Calculated properties

compound  case  functional  result
gaseous AlMe2(SiCl3)  name: dimethyl(trichlorosilyl)aluminium  ωB97M-V//ωB97X-D3(BJ)  Cl 3p share of the orbital emptied by vertical ionization 35 %; C 2p share of the orbital emptied by vertical ionization 16 %; Si 3p share of the orbital emptied by vertical ionization 16 %; Al 3p share of the orbital emptied by vertical ionization 14 %; Si 3s share of the orbital emptied by vertical ionization 8 %; share of the orbital emptied by vertical ionization that lies outside the free atoms' occupied shells 5 %
gaseous CuCl(PMe3)  name: chloro(trimethylphosphine)copper  ωB97M-V//ωB97X-D3(BJ)  Cl 3p share of the orbital emptied by vertical ionization 56 %; Cu 3d share of the orbital emptied by vertical ionization 41 %; root-mean-square radius of the orbital emptied by vertical ionization 1.6 Å